Formula & Space group & System & Theory & Result \\
\hline
AuLiZn2 & Fm-3m & neutral Au-on-Zn antisite, 32-atom cell & PBE+D3(BJ) & DOS within ~0.4 eV of E_F 0.263 states/eV per atom \\
Ti3NbO8 & Cmmm & neutral H interstitial defect (H_i), 24-atom supercell, referenced to the pure elements & r2SCAN & formation energy E_f 0.76 eV \\
hexagonal Ag2O & P-3m1 & - & r2SCAN & DOS within ~0.4 eV of E_F 0.532 states/eV per atom \\
W2Mo2Se3Te5 & P3m1 & As substituting for Te (site 4 of 5), 6.67% As & rev-vdW-DF2 & calculated HOMO-LUMO gap 0.000 eV \\